Computed values

Formula, Space group, Case, Theory, Remark, Result
freestanding rutile-type GeO2 (P42/mnm) nanosheet with (110) faces and a thickness of 6 cation layers, -, without adsorbed species, LDA on r²SCAN+rVV10 geometries, not checked against measurements, surface energy σ (mean of both faces) 1.3 J m-2; total energy referenced to the bulk rutile structure (space group P42/mnm) 242.0 meV per cation; magnitude of the vacuum potential step across the slab 0.00 eV
zinc-blende GaP, F-43m, "Cu on Ga's site, charge -2, no free-carrier scattering", HSE06 (partly with r²SCAN force constants) + T-matrix and Boltzmann transport, the same calculation in r2SCAN missed its lab check on dopants that give free carriers; the defect's scattering is probably a little low; the change in the bonds probably reaches beyond the atoms calculated, "lattice thermal conductivity κL (300 K, 1e17 defects/cm³) 114 W/m-K; phonon thermal conductivity at 300 K and a defect density of 1 × 10¹⁸ cm⁻³ 113 W/m-K; κph (T = 300 K, n_def = 1 × 10¹⁹ cm⁻³) 109 W/m-K; kph (300 K, defect conc. 1e20 cm⁻³) 82.5 W/m-K; lattice thermal conductivity (LTC) with 1 × 10^21 defects/cm^3 at T = 300 K 38.3 W/m-K"